Computed values

HSE gives Sn substituting for Hf in HfO2 (Pca21) (1 in 8) (remark: doubtful) a substitution energy E_sub of 6.33 eV. HSE gives Pd replacing Ag in hexagonal Al2Ag3Sr (No. 191) (substitution level 1/18) a substitution energy E_sub of -1.45 eV. r2SCAN+rVV10 gives Ir replacing Pd in cubic PbPdTh (No. 216) (substitution level 1/8) a substitution energy E_sub of 0.49 eV. AM05 predicts that Si replacing Sb (site 3 of 4) in trigonal Al5InAs2Sb4 (No. 156) (substitution level 1/12) (remark: doubtful: it includes the strain energy of another functional's geometry) has a substitution energy E_sub of 0.83 eV. r²SCAN predicts that Nb replacing Ti in cubic Al16Pt7Ti6 (No. 225) (substitution level 1/6) has a substitution energy E_sub of 0.36 eV. GGA-PBEsol predicts that Re replacing Mo in A15 AlMo3 (No. 223) (substitution level 1/24) has a substitution energy E_sub of 0.10 eV. OFR2 gives Au substituting for Mg in MgZn5SeTe5 (P3m1) (1 in 4) (remark: doubtful: it includes the strain energy of another functional's geometry) a substitution energy E_sub of 3.06 eV. SG4 gives Mg replacing In (4-fold site) in cubic In7Ni3 (No. 229) (substitution level 1/28) (remark: doubtful: it includes the strain energy of another functional's geometry) a substitution energy E_sub of 0.04 eV. HSE06+D3(BJ) predicts that I replacing Se (site 2 of 2) in hexagonal ZrSe2 (No. 194) (substitution level 1/24) (remark: doubtful: it includes the strain energy of another functional's geometry) has a substitution energy E_sub of -0.10 eV. GGA-PBEsol predicts that C substituting for P in PdWP2 (P63/mmc) (1 in 16) has a substitution energy E_sub of 2.10 eV. GGA-PBEsol gives Si replacing C (site 2 of 3) in monoclinic Zr7C3N4 (No. 8) (substitution level 1/9) a substitution energy E_sub of 3.21 eV. r2SCAN+D3(BJ)-ATM predicts that Ge replacing Ti in ilmenite-type TiZnO3 (substitution level 1/8) has a substitution energy E_sub of 4.76 eV. LDA gives Ta replacing Zr (6-fold site) in monoclinic Zr3Sc2C4 (No. 12) (substitution level 1/9) (remark: doubtful: it includes the strain energy of another functional's geometry) a substitution energy E_sub of -0.22 eV. MACE-MPA-0 (machine-learned potential) predicts that I replacing Se (next to 3 Nb) in trigonal MoNbS2Se2 (No. 156) (substitution level 1/8) (remark: doubtful: it includes the strain energy of another functional's geometry) has a substitution energy E_sub of 0.45 eV. PET-OMat-S (machine-learned potential) predicts that La replacing Hf in hexagonal Hf2S (No. 194) (substitution level 1/16) has a substitution energy E_sub of 1.38 eV. r²SCAN gives Bi replacing Ge (site 4 of 5) in monoclinic Ge5Si3C6 (No. 8) (substitution level 1/15) a substitution energy E_sub of 3.58 eV. GGA-PBEsol predicts that Zn replacing Cu (9-fold site) in monoclinic Cu3KSe2 (No. 12) (substitution level 1/18) has a substitution energy E_sub of 0.39 eV. optB88-vdW predicts that Bi replacing Si in tetragonal Mg2SiTe4 (No. 121) (substitution level 1/8) (remark: doubtful: it includes the strain energy of another functional's geometry) has a substitution energy E_sub of 0.73 eV. HSE predicts that Cl replacing Se in monoclinic Bi3SeS3 (No. 11) (substitution level 1/4) (remark: doubtful: it includes the strain energy of another functional's geometry) has a substitution energy E_sub of 0.04 eV. optB86b-vdW gives Ga replacing Si in orthorhombic SnZn2SiN4 (No. 31) (substitution level 1/4) (remark: doubtful: it includes the strain energy of another functional's geometry) a substitution energy E_sub of 3.51 eV. GGA-PBEsol gives S substituting for O in YbBi2O4I (P4/mmm) (1 in 16) (remark: doubtful: two programs disagree under PBEsol) a substitution energy E_sub of 3.27 eV. GGA-PBEsol predicts that Ga replacing Al in perovskite AlTi3C (substitution level 1/8) has a substitution energy E_sub of -0.24 eV. HSE06+D3(BJ) gives Cl replacing Br in triclinic AuSe6Br2 (No. 2) (substitution level 1/6) (remark: doubtful: it includes the strain energy of another functional's geometry) a substitution energy E_sub of 0.03 eV. GGA-PBEsol predicts that Ag replacing Pd (site 1 of 4) in triclinic Pd7Pt3 (No. 2) (substitution level 1/21) has a substitution energy E_sub of 0.10 eV.